{"compound": "MnFe2Pd4Ni5", "space_group": "P4mm", "system": "neutral Ni vacancy (next to 4 Fe and 8 Pd), 48-atom cell", "method": "PBEsol", "mean outward relaxation of the nearest neighbours around the defect [Å]": -0.018, "maximum host-atom displacement Δr_max [Å]": 0.039}
{"compound": "SrCaIr2Si2", "space_group": "P4mm, #99", "system": "neutral Ir-on-Si antisite (site 2 of 2), cell size N_atoms = 24", "method": "r2SCAN", "mean outward relaxation of the nearest neighbours around the defect [Å]": -0.044, "maximum host-atom displacement Δr_max [Å]": 0.213}
{"compound": "TiGaF5", "space_group": "C2/c, #15", "system": "neutral Ga-site vacancy, cell size N_atoms = 28", "method": "PBEsol", "mean outward relaxation of the nearest neighbours around the defect [Å]": 0.112, "maximum host-atom displacement Δr_max [Å]": 0.960}
{"compound": "Zr2TaS6", "system": "neutral Ta-on-Zr antisite in a sheet, 27-atom cell", "method": "r2SCAN", "mean outward relaxation of the nearest neighbours around the defect [Å]": -0.081}